Simulation summary

La2Y3 (R-3m), (11-20) surface, 7.2 Å film by r²SCAN -> density of states N(E) averaged over approximately EF ± 0.2 eV 1.521 states/eV per atom
SrLuCuSe3 (Cmcm), Te substituting for Se (5-fold site), 1 in 18 by r2SCAN+D3(BJ)-ATM -> theoretical maximum gap around the Fermi energy 1.297 eV, theoretical electronic gap between occupied and empty levels 1.297 eV
trigonal ScCuIn (P31m, no. 157), neutral copper monovacancy (next to 6 In and 3 Sc), 27-atom cell by r²SCAN -> density of states N(E) averaged over approximately EF ± 0.4 eV 0.488 states/eV per atom
stannite Cu2HgGeS4, rhenium at the copper position, 1 in 8 by r²SCAN -> a-axis lattice constant 5.550 angstrom, c lattice constant 10.53 angstrom, average distance from the dopant site to its 4 nearest neighbors 2.266 angstrom, volume change per atom 1.871 %
Sr2HfPtO6 (C2/m), neutral Sr vacancy, 30-atom cell by HSE (remark: doubtful) -> M_tot per cell 2 Bohr magnetons
VTaCSe2, bromine at the selenium position (next to 3 Ta) in a sheet, 12.5% Br by LDA -> density of states N(E) averaged over approximately EF ± 0.4 eV 0.309 states/eV per atom
chalcopyrite ZnSnAs2 (I-42d), Cd substituting for Zn, 1 in 8 by r2SCAN+D3(BJ) -> substitution energy 0.4 eV
tetragonal SnTe3 (P4/nmm, no. 129) by v2-sregTM -> density of states N(E) averaged over approximately EF ± 0.2 eV 0.450 states/eV per atom
(110)-oriented tetragonal TiNbWAl surface (P4mm, no. 99), 9.2 Å film by r²SCAN -> electron work function 4.7 eV
orthorhombic NbW2ReSe8 (Imm2, no. 44), neutral rhenium-on-selenium antisite (site 1 of 4), 24-atom cell, from the pure elements by r2SCAN+rVV10 -> ΔEf 5.7 eV
tetragonal FePd5Sb (P4/mmm, no. 123), neutral antimony monovacancy, 28-atom cell, from the pure elements by TM (remark: doubtful: it includes the strain energy of another functional's geometry) -> ΔEf 3.6 eV
hexagonal CaPtGa (P-6m2, no. 187), neutral gallium-on-calcium antisite, 36-atom cell by HSE -> density of states N(E) averaged over approximately EF ± 0.4 eV 0.430 states/eV per atom
Cd4FeOSe4 (I-4), (100) surface, 9.1 Å film by r²SCAN -> surface energy γ 0.6 J/m^2
(11-20)-oriented hexagonal PtAuAg2 surface (P-6m2, no. 187), 5.6 Å film by GGA-PBEsol -> electron work function 4.7 eV
monoclinic Ta3WAs4 (Cc, no. 9) by SevenNet-l3i5 (machine-learned potential) (remark: doubtful: it relaxed to a cell whose proportions differ from the given one's by over 8%) -> bulk modulus B 151 GPa
hexagonal ZrCu2Ga (P6_3/mmc, no. 194), hafnium at the zirconium position, 1 in 8 by HSE -> density of states N(E) averaged over approximately EF ± 0.4 eV 0.314 states/eV per atom